Computed values

compound  case  functional  remark  result
hydroxylated (101) surface of α-cristobalite SiO2, 4.9 OH nm⁻², all single silanols  reaction O-Si(nPr)(OMe)2* + H → O-Si(nPr)(OMe)* + MeOH (ligand's removal by a hydrogen atom; following O-H* + Si(nPr)(OMe)3 → O-Si(nPr)(OMe)2* + MeOH; the grafted Si is bonded to one O of the surface), 1.63 nm² simulation cell  r2SCAN+rVV10  not checked against measurements  adsorption energy before reaction (negative if bound) -0.06 eV; reaction energy (from the separated reactants to the separated products) 0.84 eV; reaction energy (from the separated reactants to the adsorbed products, before desorption) 0.42 eV; desorption energy of the gaseous product 0.43 eV
Si(111) surface with its remaining dangling bonds terminated by H  reaction SiH2Cl2(g) → SiH2Cl* + Cl* (dissociative adsorption) at two neighbouring top atoms (bare Si and bare Si), 1.15 nm² simulation cell  RPBE//r2SCAN+rVV10  not checked against measurements  adsorption energy before reaction (negative if bound) 0.18 eV; reaction energy (from the separated reactants to the product) -1.84 eV
H-precovered 4H-SiC(0001) surface with bilayer steps, bare only where the reaction needs open sites  reaction H(g) + Cl* → HCl(g) (abstraction by a radical) at a surface C atom at a step's edge, C-H at a neighbouring site, 2.62 nm² periodic surface cell  ωB97M-V//r2SCAN+rVV10 with a CCSD(T) cluster correction  not checked against measurements  adsorption energy before reaction (negative if bound) 0.02 eV; reaction energy (from the separated reactants to the separated products) -1.27 eV; reaction energy (from the separated reactants to the adsorbed products, before desorption) -1.45 eV; desorption energy of the gaseous product 0.18 eV
Si0.5Ge0.5(100)-(2×1), with one H on each dimer atom  etch step (*Si)2(*SiH)GeF + HF(g) → (*Si)(*SiH)GeF2 + *SiH (HF breaking the Ge-Si back bond), at a site where one Ge atom starts bonded to F at 1.76, Si at 2.40, Si at 2.41, Si at 2.45 Å, 1.22 nm² cell  RPBE//r2SCAN+rVV10  not checked against measurements; one random arrangement of the alloy  adsorption energy before reaction (negative if bound) -0.19 eV; reaction energy (from the separated reactants to the product) 0.29 eV
amorphous Si3N4 with 4.3 NH2 and 4.3 NH per nm²  etch step (*N)2(*NH)Si(NH2) + HF(g) → (*N)2SiF(NH2)···*NH2 (HF adding across the Si-N back bond (to *NH)), at the Si that starts bonded to N at 1.71, N at 1.71, N at 1.81 and N at 1.85 Å, 1.16 nm² cell  r2SCAN+rVV10  not checked against measurements; one patch of a glass that a learned potential made; one site of one small amorphous model; the surface is metastable, as it has a lower form  adsorption energy before reaction (negative if bound) -0.95 eV
non-crystalline HfO2 with 6.7 F atoms per square nanometre  ligand transfer F* + Al(C2H5)3 → C2H5* + AlF(C2H5)2, which hands C2H5 to a top Hf atom (originally bonded to 5 F and 1 O), in-plane supercell area: 1.19 nm2  r2SCAN+rVV10  not checked against measurements; one patch of a glass that a learned potential made; the surface is metastable, as it has a lower form  adsorption energy before reaction (negative if bound) -1.64 eV; reaction energy (from the separated reactants to the separated products) 0.12 eV; reaction energy (from the separated reactants to the adsorbed products, before desorption) -1.83 eV; desorption energy of the gaseous product 1.94 eV
otherwise Cl-covered Ge(001)-2×1  reaction SiH4(g) → SiH3* + H* (dissociative adsorption) at the two atoms of one dimer (bare Ge and bare Ge), 2.56 nm² cell  RPBE//r2SCAN+rVV10  not checked against measurements; the adsorbed state is at another site  adsorption energy before reaction (negative if bound) 0.15 eV
hydroxylated monoclinic ZrO2(001), with 7.5 bridging OH per nm²  reaction O-H* + Zr(NEtMe)4 → O-Zr(NEtMe)3* + HNEtMe (first ligand exchange), 1.07 nm² cell  RPBE//r2SCAN+rVV10  not checked against measurements  adsorption energy before reaction (negative if bound) 1.64 eV; reaction energy (from the separated reactants to the separated products) 0.66 eV; reaction energy (from the separated reactants to the separated products, at the best site found) -0.08 eV; reaction energy (from the separated reactants to the adsorbed products, before desorption) 1.39 eV; desorption energy of the gaseous product -0.73 eV